{"formula": "ordered Mg0.25Cd0.25Zn0.5S", "sg": "P3m1", "xc": "PET-OMAD-S (machine-learned potential)", "formation enthalpy [eV per atom]": -0.9}
{"formula": "VMoN2", "sg": "P-6m2", "xc": "GGA-PBEsol", "formation enthalpy [eV per atom]": -1.0}
{"formula": "TiIrSi4", "sg": "R-3m", "xc": "PET-OMat-S (machine-learned potential)", "mean atomic volume [Å3/atom]": 16}
{"formula": "Be5Pt", "sg": "F-43m", "xc": "r²SCAN", "remark": "doubtful: the gap is so narrow that the bands may be crossed or inverted", "theoretical E_g (direct) [eV]": 0.754}